First-principles data

rhombohedral YInSe$_3$ in R3m was studied in HSE06 hybrid DFT, where its computed band gap E$_g$ equals 1.49 eV.
Within HSE06 hybrid DFT, AgCuCdGeSe4 in I-4 is found to have a computed band gap E$_g$ of 0.78 eV.
Within r2SCAN meta-GGA, rhombohedral Rb$_2$Ag$_2$Zn in R$\bar{3}$m is found to have a computed band gap E$_g$ of 0.00 eV.
BaMg3GeN4 in Cm was studied in r²SCANh, where its computed band gap E$_g$ equals 2.75 eV.